First-principles data

We ran GGA-PBE on YSb₇ [Pm3̄m, No. 221] and found that its net moment is 0.0 μB per atom. When RbScO₂ [P6₃/mmc, No. 194] is calculated with HSE, the net moment is 0.0 μB per atom. We ran r²SCAN on SrAlSbTe [P3m1] and found that its net moment is 0.0 μB per atom. We ran r²SCAN on Zr7Rh3 [P63mc] and found that its net moment is 0.0 μB per atom. When Ti₃₆Al₂₀N₂₁ [P3̄m1, No. 164] is calculated with r²SCAN, the net moment is 0.0 μB per atom. When InTa₂S₄ [Pmm2, No. 25] is calculated with r²SCAN, the net moment is 0.0 μB per atom. We ran r2SCAN+rVV10 on CaCrO4 [I41/amd] and found that its net moment is 0.0 μB per atom. When ZrO(C₄O₄) [P1, No. 1] is calculated with r2SCAN+rVV10, the net moment is 0.0 μB per atom. When SrCaBeN₂ [P4/mmm, No. 123] is calculated with r²SCAN, the net moment is 0.0 μB per atom. We ran r2SCAN+rVV10 on NiP₂S₆ [P2, No. 3] and found that its net moment is 0.0 μB per atom. We ran optB86b-vdW on BaRu₂P₂ [I4/mmm, No. 139] and found that its net moment is 0.0 μB per atom. When Ba2ZnMoO6 [Fm-3m] is calculated with r²SCAN, the net moment is 0.0 μB per atom. We ran r²SCAN on CeMg2Si2-type BaPd₂As₂ and found that its net moment is 0.0 μB per atom. We ran r2SCAN+rVV10 on NbC₂O₄ [P1̄, No. 2] and found that its net moment is 0.0 μB per atom. When Pb2TmSbO6 [C2/c] is calculated with r²SCAN (remark: 4f moments left out), the net moment is 0.0 μB per atom. We ran r2SCAN+rVV10 on Ba2H [P-4m2] and found that its net moment is 0.0 μB per atom. When ScAl₂Si₂ [P3̄m1, No. 164] is calculated with GGA-PBEsol, the net moment is 0.0 μB per atom. We ran HSE on AgCuS (silver copper sulfide) [Cmcm, No. 63] and found that its net moment is 0.0 μB per atom. When SrHf₂N₃ [P3̄m1, No. 164] is calculated with r2SCAN+rVV10, the net moment is 0.0 μB per atom. We ran r²SCAN on KBaRu₄As₄ [Cmmm, No. 65] and found that its net moment is 0.0 μB per atom. We ran r²SCAN on TaVRe2 [Fm-3m] and found that its net moment is 0.0 μB per atom. When LiBi₂ [P4/mmm, No. 123] is calculated with r2SCAN+rVV10, the net moment is 0.0 μB per atom. We ran r²SCAN on SrYS2 [Fd-3m] and found that its net moment is 0.0 μB per atom. When NaTaO₂ [P6₃/mmc, No. 194] is calculated with r²SCAN, the net moment is 0.0 μB per atom. We ran r2SCAN+rVV10 on NaLaO₂ (sodium lanthanum oxide) [R3̄m, No. 166] and found that its net moment is 0.0 μB per atom. When antifluorite dirhodium phosphide is calculated with r²SCAN, the net moment is 0.0 μB per atom. When LaIrSiN [P4/nmm, No. 129] is calculated with r²SCAN, the net moment is 0.0 μB per atom. When Na₂Li₄Br₃Cl₃ [Cm, No. 8] is calculated with r²SCAN, the net moment is 0.0 μB per atom. We ran r2SCAN+rVV10 on CsGa₂H₇ [R3̄, No. 148] and found that its net moment is 0.0 μB per atom. When BaMg₂GeSi [I4mm, No. 107] is calculated with r²SCAN, the net moment is 0.0 μB per atom. When BaCuAu2Te3 [P21/m] is calculated with r²SCAN, the net moment is 0.0 μB per atom. We ran r²SCAN on NaSn₄ [I4/m, No. 87] and found that its net moment is 0.0 μB per atom.